bridgmanite (MgSiO3) (space group Pnma), neutral O vacancy (3-fold site), 40-atom cell | GGA-PBEsol | largest displacement magnitude among host-lattice atoms 0.116 Å